First-principles data

SevenNet-l3i5 (machine-learned potential) run on Hg₅ZnSe₃Te₃ in Cm finished: formation energy per atom = -0.23 eV/atom